H-covered Si(111) with one adatom bound to each topmost Si, etch step (*Si)GeH2F + HCl(g) → *SiH + GeH2ClF(g) (HCl breaking the last Ge-Si back bond), 1.15 nm² surface cell by transition-state theory on RPBE//r2SCAN+rVV10 (remark: r2SCAN+rVV10 missed its lab check on barriers) -> log10 of the rate of crossing the barrier in s⁻¹ (from the gas at 1 Torr, per free site, 25 °C) -26.2, log10 of the rate of crossing the barrier in s⁻¹ (from the gas at 1 Torr, per free site, 250 °C) -14.0, log10 of the rate of crossing the barrier in s⁻¹ (from the gas at 1 Torr, per free site, 600 °C) -7.4